Calculated properties

DFT-PBEsol gives Cs5AuAs2 (space group R-3m) a θ_D^el of 109.5 K.
DFT-r2SCAN gives InLa3Pt3Sn2 (space group Amm2) a θ_D^el of 241.7 K.
PET-MAD-S 1.6 (machine-learned potential) gives Pd2Sn2Te7Se (space group P1) a θ_D^el of 106.4 K.
PET-OMAD-S (machine-learned potential) gives AsBiS6Sr (space group P312) a θ_D^el of 214.0 K.